DFT results

Task: estimate the r2SCAN result for MnCoAs [P-62m].
Answer: intraband plasma frequency 3.36 eV, rms electron group velocity at E_F 3.55 ×10⁵ m/s, resistivity–mean free path product (ρλ) 16.9 ×10⁻¹⁶ Ω m², minimum plasma frequency 2.87 eV, plasma frequency along the direction where it is highest 4.18 eV and ρ × λ (best axis) 10.2 ×10⁻¹⁶ Ω m²

Task: estimate the r2SCAN result for orthorhombic Bi₃O₂F₅ [No. 62].
Answer: mean Bader atomic volume of bismuth 17.4 Å³, mean Bader atomic volume of oxygen 12.3 Å³ and mean Bader atomic volume of fluorine 14.1 Å³

Task: estimate the r2SCAN result for MnV2O4 [I41/a].
Answer: mean combined spin moment of each Mn atom and the polarization it induces 4.81 μ_B and mean combined spin moment of each V atom and the polarization it induces 1.9 μ_B

Task: estimate the r2SCAN result for tetragonal Y₂Rh₄Ge₃Sb [No. 115].
Answer: ε′(633 nm) -3.4 and ε″(633 nm) 16